Calculated properties

* CeNaBr4 (C2/m): r²SCAN+rVV10 effective density of valence states at 300 K 2.6e+21 per cm³, distance to the next valence band of its spin 1.79 eV, distance to the valence top of the other spin 1.81 eV
* CrZnSF5 (P1): r²SCAN+U effective density of valence states at 300 K 8.1e+20 per cm³, distance to the next valence band of its spin 0.71 eV, distance to the valence top of the other spin 0.00 eV
* NiRb2Br5 (I4mm): r²SCAN+U+rVV10 effective density of valence states at 300 K 2.2e+20 per cm³, distance to the next valence band of its spin 0.00 eV, distance to the valence top of the other spin 0.09 eV
* V4La11O26 (P-1): HSE effective density of valence states at 300 K 3.6e+20 per cm³
* LiCa2PuS4 (P2/m): r²SCAN effective density of valence states at 300 K 2.6e+19 per cm³, distance to the next valence band of its spin 0.14 eV, distance to the valence top of the other spin 1.29 eV
* VTaF6 (R-3m): r²SCAN+U effective density of valence states at 300 K 1.9e+21 per cm³, distance to the valence top of the other spin 1.04 eV
* VNa3Cl6 (C2): r²SCAN+U+rVV10 effective density of valence states at 300 K 2.6e+20 per cm³, distance to the next valence band of its spin 0.04 eV, distance to the valence top of the other spin 0.94 eV
* UAgKSe3 (Cmcm): r²SCAN+rVV10 effective density of valence states at 300 K 3.5e+19 per cm³, distance to the next valence band of its spin 0.03 eV, distance to the valence top of the other spin 0.92 eV
* V2CoNi2O8 (Cmce): r²SCAN+U effective density of valence states at 300 K 1.9e+20 per cm³, distance to the next valence band of its spin 0.04 eV, distance to the valence top of the other spin 0.04 eV
* SrCuTiSe3 (Cmcm): r²SCAN effective density of valence states at 300 K 3.3e+20 per cm³, distance to the next valence band of its spin 0.00 eV, distance to the valence top of the other spin 0.27 eV
* EuCl3O12 (P63/m): r²SCAN effective density of valence states at 300 K 9.9e+20 per cm³, distance to the next valence band of its spin 0.00 eV, distance to the valence top of the other spin 0.06 eV
* Ca3CoMnO6 (C2/c): r²SCAN+U effective density of valence states at 300 K 1e+20 per cm³, distance to the next valence band of its spin 0.19 eV, distance to the valence top of the other spin 0.18 eV